[r2SCAN meta-GGA] CaAlSiN3 in P2_1: formation energy = -1.53 eV/atom
[DFT (PBEsol)] Cs3KNiO4 in Cm: formation energy = -1.11 eV/atom
[r2SCAN meta-GGA] Ga2Al2B2AsP5 in C2: formation energy = -0.33 eV/atom
[DFT (PBEsol)] Ga3N2P in C2: formation energy = -0.40 eV/atom
[HSE06 hybrid DFT] Ga6Al2P4Sb3As in Cm: formation energy = -0.39 eV/atom
[r2SCAN meta-GGA] MnPt2Ni9 in P-3m1 (remark: doubtful: it includes the strain energy of another functional's geometry): formation energy = -0.13 eV/atom
[DFT (PBEsol)] B11 TiAu in P4/nmm: formation energy = -0.48 eV/atom
[r2SCAN meta-GGA] Li14Mn2O9 in P-3: formation energy = -1.93 eV/atom